| Formula | Space group | Functional | Ordinary-ray index of refraction at a wavelength of 589 nm | Index of refraction along c at a wavelength of 589 nm |
|---|---|---|---|---|
| NdVO4 | I41/amd | r²SCAN shifted to the HSE06 gap | 1.99 | 2.17 |